{"formula": "Y3In3PaSe8", "sg": "R-3m", "xc": "r2SCAN+rVV10", "n(Y 4d) per atom summed over filled states": 1.8, "n(In 5s) per atom summed over filled states": 1.9, "occupied In 5s band center relative to the valence band maximum [eV]": -3.69, "n(In 5p) per atom summed over filled states": 0.9, "n(Pa 6d) per atom summed over filled states": 2.4, "n(Pa 5f) per atom summed over filled states": 1.8}
{"formula": "SrIrZnSn2", "sg": "P4/nmm", "xc": "r²SCAN", "n(Sn 5p) per atom summed over filled states": 3.2, "DOS-weighted average of E − EF over occupied Sn 5p states [eV]": -2.90}
{"formula": "LaY3Ag4", "sg": "P4/mmm", "xc": "r²SCAN", "n(Ag 4d) per atom summed over filled states": 9.7, "DOS-weighted average of E − EF over occupied Ag 4d states [eV]": -5.17}
{"formula": "NbWIrPt", "sg": "Pmmm", "xc": "r²SCAN", "n(Nb 4d) per atom summed over filled states": 4.2, "DOS-weighted average of E − EF over occupied Nb 4d states [eV]": -3.02, "n(W 5d) per atom summed over filled states": 4.9, "DOS-weighted average of E − EF over occupied W 5d states [eV]": -2.86, "n(Ir 5d) per atom summed over filled states": 7.9, "DOS-weighted average of E − EF over occupied Ir 5d states [eV]": -3.48}
{"formula": "C15H13Cl2NOS", "sg": "P-1", "xc": "r2SCAN+rVV10", "n(C 2p) per atom summed over filled states": 2.8, "occupied C 2p band center relative to the valence band maximum [eV]": -5.55, "n(H 1s) per atom summed over filled states": 0.7, "occupied H 1s band center relative to the valence band maximum [eV]": -6.25, "n(O 2p) per atom summed over filled states": 4.6, "occupied O 2p band center relative to the valence band maximum [eV]": -3.48}
{"formula": "ZrCuIn", "sg": "P-62m", "xc": "r²SCAN", "n(In 5p) per atom summed over filled states": 2.6, "DOS-weighted average of E − EF over occupied In 5p states [eV]": -3.06}
{"formula": "NH4CsI2", "sg": "I41/amd", "xc": "r2SCAN+rVV10", "n(Cs 5p) per atom summed over filled states": 6.0, "occupied Cs 5p band center relative to the valence band maximum [eV]": -6.74, "n(N 2p) per atom summed over filled states": 4.2, "occupied N 2p band center relative to the valence band maximum [eV]": -8.48, "n(H 1s) per atom summed over filled states": 0.5, "occupied H 1s band center relative to the valence band maximum [eV]": -8.48}
{"formula": "CH3I", "sg": "Pnma", "xc": "r2SCAN+rVV10", "n(C 2p) per atom summed over filled states": 3.4, "occupied C 2p band center relative to the valence band maximum [eV]": -4.72, "n(H 1s) per atom summed over filled states": 0.6, "occupied H 1s band center relative to the valence band maximum [eV]": -5.41, "n(I 5p) per atom summed over filled states": 5.0, "occupied I 5p band center relative to the valence band maximum [eV]": -1.25}
{"formula": "C6H6N4O4", "sg": "Cc", "xc": "r2SCAN+rVV10", "n(N 2p) per atom summed over filled states": 2.7, "occupied N 2p band center relative to the valence band maximum [eV]": -6.91}
{"formula": "SrGa2TiO6", "sg": "C2/c", "xc": "r²SCAN", "n(O 2p) per atom summed over filled states": 5.0, "occupied O 2p band center relative to the valence band maximum [eV]": -1.93}
{"formula": "CaYCu2", "sg": "P4/mmm", "xc": "r²SCAN", "n(Y 4d) per atom summed over filled states": 2.5, "DOS-weighted average of E − EF over occupied Y 4d states [eV]": -1.96, "n(Cu 3d) per atom summed over filled states": 9.8, "DOS-weighted average of E − EF over occupied Cu 3d states [eV]": -3.04}
{"formula": "C22H14Br2N2", "sg": "Pnc2", "xc": "r2SCAN+rVV10", "n(C 2p) per atom summed over filled states": 2.8, "occupied C 2p band center relative to the valence band maximum [eV]": -4.56, "n(H 1s) per atom summed over filled states": 0.7, "occupied H 1s band center relative to the valence band maximum [eV]": -5.40, "n(N 2p) per atom summed over filled states": 3.5, "occupied N 2p band center relative to the valence band maximum [eV]": -3.33}
{"formula": "Rb2LiInAs2", "sg": "Ibam", "xc": "r2SCAN+rVV10", "n(Rb 4p) per atom summed over filled states": 6.0, "occupied Rb 4p band center relative to the valence band maximum [eV]": -12.01, "n(In 5s) per atom summed over filled states": 1.0, "occupied In 5s band center relative to the valence band maximum [eV]": -5.64, "n(In 5p) per atom summed over filled states": 1.8, "n(As 4s) per atom summed over filled states": 1.7}
{"formula": "Sc5NbGa6", "sg": "C2/m", "xc": "r²SCAN", "n(Sc 3d) per atom summed over filled states": 1.9, "DOS-weighted average of E − EF over occupied Sc 3d states [eV]": -1.81, "n(Nb 4d) per atom summed over filled states": 4.4, "DOS-weighted average of E − EF over occupied Nb 4d states [eV]": -1.80, "n(Ga 4s) per atom summed over filled states": 1.1, "DOS-weighted average of E − EF over occupied Ga 4s states [eV]": -6.68}
{"formula": "MgSc3Hf2N6", "sg": "C2/m", "xc": "r²SCAN", "n(Sc 3d) per atom summed over filled states": 1.5, "DOS-weighted average of E − EF over occupied Sc 3d states [eV]": -4.11, "n(Hf 5d) per atom summed over filled states": 2.1, "DOS-weighted average of E − EF over occupied Hf 5d states [eV]": -4.82, "n(N 2p) per atom summed over filled states": 4.3, "DOS-weighted average of E − EF over occupied N 2p states [eV]": -4.30}
{"formula": "V3MnRh4", "sg": "Pmc21", "xc": "r²SCAN", "n(V 3d) per atom summed over filled states": 3.8, "DOS-weighted average of E − EF over occupied V 3d states [eV]": -2.33, "n(Mn 3d) per atom summed over filled states": 5.6, "DOS-weighted average of E − EF over occupied Mn 3d states [eV]": -2.79, "n(Rh 4d) per atom summed over filled states": 8.3, "DOS-weighted average of E − EF over occupied Rh 4d states [eV]": -3.26}
{"formula": "Rb2LiPuBr6", "sg": "P21/c", "xc": "r2SCAN+U", "n(Rb 4p) per atom summed over filled states": 6.0, "occupied Rb 4p band center relative to the valence band maximum [eV]": -9.95, "n(Pu 6d) per atom summed over filled states": 1.9, "n(Pu 5f) per atom summed over filled states": 5.3, "occupied Pu 5f band center relative to the valence band maximum [eV]": -0.55, "n(Br 4p) per atom summed over filled states": 5.5}
{"formula": "C7H5AgN4", "sg": "P21/c", "xc": "r2SCAN+rVV10", "n(Ag 4d) per atom summed over filled states": 9.9, "occupied Ag 4d band center relative to the valence band maximum [eV]": -1.40, "n(C 2p) per atom summed over filled states": 2.8, "occupied C 2p band center relative to the valence band maximum [eV]": -4.74, "n(N 2p) per atom summed over filled states": 3.4, "occupied N 2p band center relative to the valence band maximum [eV]": -4.52}
{"formula": "Ba(C2H2O4)(C2O4)·2H2O", "sg": "C2/c", "xc": "r2SCAN+rVV10", "n(O 2p) per atom summed over filled states": 4.8, "occupied O 2p band center relative to the valence band maximum [eV]": -3.34}
{"formula": "AcPdPtO6", "sg": "P-31c", "xc": "r²SCAN", "n(Pd 4d) per atom summed over filled states": 7.8, "DOS-weighted average of E − EF over occupied Pd 4d states [eV]": -4.11, "n(Pt 5d) per atom summed over filled states": 7.4, "DOS-weighted average of E − EF over occupied Pt 5d states [eV]": -4.27, "n(Ac 6d) per atom summed over filled states": 0.9, "DOS-weighted average of E − EF over occupied Ac 6d states [eV]": -3.53}
{"formula": "Hf2Co5AlB2", "sg": "P4/mbm", "xc": "r²SCAN", "n(B 2p) per atom summed over filled states": 2.7, "DOS-weighted average of E − EF over occupied B 2p states [eV]": -4.55}
{"formula": "H5BNCl", "sg": "Cmc21", "xc": "r2SCAN+rVV10", "n(N 2p) per atom summed over filled states": 4.2, "occupied N 2p band center relative to the valence band maximum [eV]": -6.66, "n(H 1s) per atom summed over filled states": 0.7, "occupied H 1s band center relative to the valence band maximum [eV]": -4.42, "n(B 2p) per atom summed over filled states": 2.1, "occupied B 2p band center relative to the valence band maximum [eV]": -2.54}
{"formula": "Ba2AgAu3Al4", "sg": "P-4m2", "xc": "r²SCAN", "n(Ba 5p) per atom summed over filled states": 6.0, "DOS-weighted average of E − EF over occupied Ba 5p states [eV]": -13.35, "n(Ag 4d) per atom summed over filled states": 9.8, "DOS-weighted average of E − EF over occupied Ag 4d states [eV]": -5.41, "n(Au 5d) per atom summed over filled states": 9.6, "DOS-weighted average of E − EF over occupied Au 5d states [eV]": -5.11}
{"formula": "Y2InSi2", "sg": "P4/mbm", "xc": "r²SCAN", "n(Si 3p) per atom summed over filled states": 2.9, "DOS-weighted average of E − EF over occupied Si 3p states [eV]": -3.30}
{"formula": "Sc5Pd6Ga", "sg": "Immm", "xc": "r²SCAN", "n(Ga 4p) per atom summed over filled states": 2.5, "DOS-weighted average of E − EF over occupied Ga 4p states [eV]": -3.03}
{"formula": "Ba2Ag2Au15", "sg": "R-3m", "xc": "r²SCAN", "n(Ba 5p) per atom summed over filled states": 6.0, "DOS-weighted average of E − EF over occupied Ba 5p states [eV]": -13.70, "n(Ag 4d) per atom summed over filled states": 9.9, "DOS-weighted average of E − EF over occupied Ag 4d states [eV]": -4.54, "n(Au 5d) per atom summed over filled states": 9.8, "DOS-weighted average of E − EF over occupied Au 5d states [eV]": -4.43}
{"formula": "Fr2LaAgBr6", "sg": "Fm-3m", "xc": "r2SCAN+rVV10", "n(Ag 4d) per atom summed over filled states": 9.9, "occupied Ag 4d band center relative to the valence band maximum [eV]": -1.93, "n(La 5d) per atom summed over filled states": 1.7, "n(La 4f) per atom summed over filled states": 0.2, "occupied La 4f band center relative to the valence band maximum [eV]": -1.33, "n(Br 4p) per atom summed over filled states": 5.5}
{"formula": "Y3Ni3Al", "sg": "Cmcm", "xc": "r²SCAN", "n(Y 4d) per atom summed over filled states": 2.1, "DOS-weighted average of E − EF over occupied Y 4d states [eV]": -2.05, "n(Ni 3d) per atom summed over filled states": 8.9, "DOS-weighted average of E − EF over occupied Ni 3d states [eV]": -1.99, "n(Al 3p) per atom summed over filled states": 2.5, "DOS-weighted average of E − EF over occupied Al 3p states [eV]": -2.57}
{"formula": "ScFe4Al", "sg": "F-43m", "xc": "r²SCAN", "n(Sc 3d) per atom summed over filled states": 2.0, "DOS-weighted average of E − EF over occupied Sc 3d states [eV]": -2.00, "n(Fe 3d) per atom summed over filled states": 6.8, "DOS-weighted average of E − EF over occupied Fe 3d states [eV]": -2.31, "n(Al 3p) per atom summed over filled states": 2.6, "DOS-weighted average of E − EF over occupied Al 3p states [eV]": -3.29}
{"formula": "Ca2PtCu3Sn4", "sg": "P-4m2", "xc": "r²SCAN", "n(Pt 5d) per atom summed over filled states": 9.2, "DOS-weighted average of E − EF over occupied Pt 5d states [eV]": -3.47, "n(Cu 3d) per atom summed over filled states": 9.8, "DOS-weighted average of E − EF over occupied Cu 3d states [eV]": -3.35, "n(Sn 5s) per atom summed over filled states": 1.6, "DOS-weighted average of E − EF over occupied Sn 5s states [eV]": -7.61}
{"formula": "Hf3Ga5", "sg": "Cmcm", "xc": "r²SCAN", "n(Hf 5d) per atom summed over filled states": 3.2, "DOS-weighted average of E − EF over occupied Hf 5d states [eV]": -2.45, "n(Ga 4s) per atom summed over filled states": 1.0, "DOS-weighted average of E − EF over occupied Ga 4s states [eV]": -7.12, "n(Ga 4p) per atom summed over filled states": 2.2, "DOS-weighted average of E − EF over occupied Ga 4p states [eV]": -3.76}
{"formula": "Ag2Au8Bi", "sg": "C2/m", "xc": "r²SCAN", "n(Ag 4d) per atom summed over filled states": 9.9, "DOS-weighted average of E − EF over occupied Ag 4d states [eV]": -4.33, "n(Au 5d) per atom summed over filled states": 9.7, "DOS-weighted average of E − EF over occupied Au 5d states [eV]": -4.30, "n(Bi 6s) per atom summed over filled states": 1.9, "DOS-weighted average of E − EF over occupied Bi 6s states [eV]": -11.02}